Computed values

According to r²SCAN+rVV10, the reaction BuSH → C4H9* + S* + H* (in which further bonds part too; BuSH = butanethiol) on W(110) (clean surface) (in-plane cell area 1.13 nm²) has a dTS(C–S) of the bond cleaved in the reaction of 2.27 Å and a lower bound on the magnitude of the imaginary vibrational frequency at the transition state of 338 cm-1.
At the r²SCAN+rVV10 level, the reaction Et2S → C2H5S* + C2H5* (Et2S = diethyl sulfide) on bare Cu(111) (0.88 nm² cell) (remark: a structure isn't fully relaxed) shows a dTS(C–S) of the bond cleaved in the reaction of 2.52 Å and a lower bound on the magnitude of the imaginary vibrational frequency at the transition state of 343 cm-1.